Computed values

We ran r2SCAN on Sc5SbSe4 (Immm) and found that its elastic constant (C44) is 27.9 GPa, its elastic constant (C55) is 83.7 GPa and its elastic constant (C66) is 27.6 GPa. When TlAuAg2Mg2Sc2 (P-4m2) is calculated with r2SCAN, the interband ε2 (3 eV) is 15 and the interband ε2 (5 eV) is 7.4. When Sn3CoLi2O8 (R-3m) is calculated with r²SCAN+U, the Neel temperature is 9.1 K, the mean field temperature is 14 K, the Curie Weiss temperature is -17 K, the magnon bandwidth is 2.6 meV, the fastest magnon speed is 2.0 km/s and the slowest magnon speed is 0.79 km/s. When Pt5Ni2Ge (Pbam) is calculated with r2SCAN, the sizes of spin moments (with spin-orbit coupling, Ni) is 1.00 μB. We ran r²SCAN+U+rVV10 on MnF2·2H2O (C2/m) and found that its hole mass (along b) is 9.7 m_e and its hole mass (along c) is 12 m_e. We ran r2SCAN on ReYSr2O6 double perovskite and found that its mean Bader charge (Sr) is 1.62 e, its mean Bader charge (Y) is 2.18 e, its mean Bader charge (Re) is 2.57 e and its mean Bader charge (O) is -1.33 e. When SrMg9Ga2 (I41/amd) is calculated with r2SCAN, the states at the Fermi level is 0.47 per eV per atom. When Sn2GaBa2 (C2/m) is calculated with r2SCAN, the shear modulus is 19.6 GPa, the Young's modulus is 48.7 GPa, the Poisson ratio is 0.24, the density is 5.69 g/cm³, the hydrostatic bulk modulus is 30.9 GPa and the universal anisotropy index is 0.44.